triclinic C17H26N2O9 (#1) was studied in r²SCAN+rVV10, where its computed band-gap energy equals 4.67 eV.
NASICON-type Na3Fe2(PO4)3 (#15) was studied in r²SCAN+U shifted to the HSE06 gap, where its direct absorption edge (α = 1 μm⁻¹) equals 4.05 eV, its computed E_onset − Eg equals 0.13 eV, its direct absorption edge (α = 10 μm⁻¹) equals 4.20 eV, its α at 589 nm (direct transitions only) equals 0.00 per μm and its ideal solar cell efficiency η (thickness L = 0.5 μm, direct absorption) equals 0.0 %.
Within r²SCAN+rVV10, tetragonal AgAlSiSe4 (#82) is found to have a convex hull distance ΔE_hull of 0.0 meV atom⁻¹, a cohesive energy of 3.84 eV per atom and a theoretical density of 4.70 g/cc.
Within DFT-r2SCAN, ZrTi2Ni3PdAs4 (Pm) is found to have a distance between the nearest nickel and arsenic atoms of 2.31 angstrom, a distance between the nearest palladium and arsenic atoms of 2.49 angstrom, a distance between the nearest titanium and arsenic atoms of 2.51 angstrom and a distance between the nearest zirconium and arsenic atoms of 2.72 angstrom.
tetragonal Mn2Co2NiIrGa2 (#115) was studied in DFT-r2SCAN, where its Mn-site μ_spin magnitude (incl. SOC) equals 3.35 μ_B, its Co-site μ_spin magnitude (incl. SOC) equals 1.28 μ_B, its Ni-site μ_spin magnitude (incl. SOC) equals 0.54 μ_B and its net spin moment μS from a spin-orbit calculation equals 9.36 μB per formula unit.
Within DFT-r2SCAN, cubic Mg3MnNi2 (#227) (remark: metallic, and in good metals electrons carry most of the heat) is found to have a Pugh's ductility index (B/G) of 1.53, a vl of 5.74 km/s, a speed of sound (transverse waves) of 3.39 km/s, a Debye-averaged speed of sound of 3.76 km/s, a characteristic Debye temperature Θ of 447 K and a minimal lattice thermal conductivity (k_min) of 1.1 W/(m·K).
orthorhombic SrAgAl2 (#63) was studied in DFT-r2SCAN, where its volume equals 23.7 A^3/atom.
Within DFT-r2SCAN, tetragonal Ti5FeRh4 (#123) is found to have a ratio of absorption cross-section to particle volume for a small sphere suspended in water at wavelengths of 400 to 700 nm of 11 μm²/μm³ and a ratio of absorption cross-section to particle volume for a small sphere suspended in water at wavelengths of 700 to 1350 nm of 5.1 μm²/μm³.
hexagonal Ce2PdPtP2 (#187) was studied in DFT-r2SCAN, where its magnetic moment equals 0.34 Bohr magnetons per atom.
tetragonal SrCaLa (#129) was studied in DFT-r2SCAN, where its ρλ along the worst axis equals 36.0 ×10⁻¹⁶ Ω m².
Within DFT-r2SCAN, Zr3Cu4Sn4 (I-42m) is found to have a ratio of absorption cross-section to particle volume for a small sphere suspended in water at wavelengths of 400 to 700 nm of 13 μm²/μm³ and a ratio of absorption cross-section to particle volume for a small sphere suspended in water at wavelengths of 700 to 1350 nm of 3.1 μm²/μm³.
trigonal Cs3CdGe2Br9 (#164) was studied in r²SCAN+rVV10, where its electron DOS effective mass equals 0.22 m₀, its NC (300 K) equals 2.6e+18 cm⁻³, its spacing of the two lowest CBs equals 1.43 eV, its effective mass of holes equals 0.52 m₀, its effective hole mass for density of states calculations equals 2.3 m₀ and its valence band effective density of states Nv at 300 K equals 8.9e+19 cm⁻³.
Within r²SCAN+U, triclinic MgMn2(PO4)2F2 (#2) is found to have an antiferromagnetic transition temperature of 30 K, a T_MFA of 70 K and a paramagnetic Curie–Weiss temperature of -39 K.
Within r²SCAN+rVV10, tetragonal Ba2Y2Bi2S (#139) is found to have an Im ε_inter at ħω = 3 eV of 9.0 and an Im ε_inter at ħω = 5 eV of 7.2.
Within DFT-r2SCAN, tetragonal V2CoPd (#123) is found to have a real part of the dielectric function at 633 nm of -0.16 and an ε2 at 633 nm of 31.
Within DFT-r2SCAN, orthorhombic CaMgB14 (#74) is found to have a C44 of 201 GPa, a C55 of 238 GPa and a C66 of 206 GPa.
Within r²SCAN+rVV10, trigonal RbGeSbBr6 (#149) is found to have an electric field gradient Vzz at Br of -19.8 ×10²¹ V/m², a ηQ(Br) of 0.71, a Br quadrupolar coupling magnitude of 148 MHz and a maximum bromine nuclear quadrupole resonance (NQR) frequency of 79.9 MHz.
Within DFT-r2SCAN, tetragonal Zr2NbPt (#123) is found to have an average Bader volume of Zr of 15.2 Å3, an average Bader volume of Nb of 21.7 Å3 and an average Bader volume of Pt of 24.8 Å3.
Within DFT-r2SCAN, Ni3Zn3Ge (R-3m) is found to have a DOS at EF of 0.43 per eV per atom.
Within r²SCAN+U, Rb4CaNp3O12 (Im-3m) is found to have a per-atom electron population of the occupied Rb(4p) states of 5.9, a normalized first moment of the occupied Rb 4p projected density of states about the VBM of -8.72 eV, a per-atom electron population of the occupied Np(6d) states of 1.7, a normalized first moment of the occupied Np 6d projected density of states about the VBM of -2.86 eV, a per-atom electron population of the occupied Np(5f) states of 3.6 and a normalized first moment of the occupied Np 5f projected density of states about the VBM of -1.25 eV.
monoclinic KAcCu2H6 (#15) was studied in DFT-r2SCAN, where its distance between the nearest copper and hydrogen atoms equals 1.57 angstrom, its distance between the nearest actinium and hydrogen atoms equals 2.57 angstrom and its distance between the nearest potassium and hydrogen atoms equals 2.88 angstrom.
Within r²SCAN+rVV10, monoclinic PdTe5 (#10) is found to have a real part of the dielectric function at 633 nm of -18 and an ε2 at 633 nm of 19.
Within r²SCAN+U shifted to the HSE06 gap, triclinic Rb3CoF6 (#2) is found to have a direct absorption edge (α = 1 μm⁻¹) of 4.32 eV, a computed E_onset − Eg of 0.09 eV, a direct absorption edge (α = 10 μm⁻¹) of 5.37 eV, an α at 589 nm (direct transitions only) of 0.00 per μm and an ideal solar cell efficiency η (thickness L = 0.5 μm, direct absorption) of 0.0 %.
Within DFT-r2SCAN, monoclinic Y2MgZr3N6 (#12) is found to have a Drude plasma energy ħΩ_p of 4.99 eV, an rms electron group velocity at EF of 7.86 ×10⁵ m/s, a λ × ρ0 of 15.9 ×10⁻¹⁶ Ω m², a lowest Drude plasma frequency of 4.71 eV, a largest principal plasma frequency of 5.28 eV and a ρλ product along the best axis of 14.3 ×10⁻¹⁶ Ω m².
orthorhombic GaRhO3 (#36) was studied in r²SCAN+rVV10 shifted to the HSE06 gap, where its long-wavelength index of refraction equals 2.36, its high-frequency dielectric constant equals 5.55, its index of refraction at 589 nm equals 2.46, its optical birefringence (λ → ∞) equals 0.165, its 589 nm birefringence equals 0.187 and its Abbe number (νd) equals 16.
Within r²SCAN+rVV10, Ba2LaS3 (P-3m1) is found to have a computed band-gap energy of 0.00 eV.
C20H16Cl4 (P-1) was studied in r²SCAN+rVV10, where its hole effective mass mh* at 34° from the (100) normal equals 4.5 m₀, its effective hole mass 19° away from the [110] direction equals 8.7 m₀ and its effective hole mass 21° away from the [01−1] direction equals 26 m₀.
Within DFT-r2SCAN, orthorhombic Th2FeB10 (#55) is found to have an Im ε_inter at ħω = 3 eV of 12 and an Im ε_inter at ħω = 5 eV of 9.9.
Within r²SCAN+rVV10, monoclinic Cs2Ac2PaSe6 (#12) is found to have a Js of 0.027 T.
Within r²SCAN+rVV10, orthorhombic Sr2CdAsP (#36) is found to have an electron m* (∥ c) of 0.16 m₀, an electron effective mass me* along the b direction of 0.16 m₀ and an a-axis electron effective mass of 0.21 m₀.
Within r²SCAN+U, tetragonal NiPdTeO6 (#102) is found to have a paramagnetic Curie–Weiss temperature of -88 K.
triclinic CdCr2(P2O7)2 (#2) was studied in r²SCAN+U, where its electron effective mass along [1−1−1] equals 0.77 m₀, its me* at 3° from [01−1] equals 3.0 m₀ and its effective electron mass at 22° to the a* axis equals 12 m₀.